Simulation summary

1. FeNi4Zn3(104) slab in P4/mmm, slab: large: learned potential, on a structure that it relaxed and DFT didn't ΔE_H* (MLFF energy and relaxation, not DFT-relaxed) -0.609 eV, MLIP adsorption energy of CO at the MLIP-relaxed geometry, without DFT relaxation -1.36 eV, MLIP adsorption energy of H relative to that of CO (MLIP-relaxed structure, no DFT relaxation) 0.76 eV
2. Zr15N16(13-1) slab in P-1, slab: large: learned potential, on a structure that it relaxed and DFT didn't ΔE_H* (MLFF energy and relaxation, not DFT-relaxed) -0.17 eV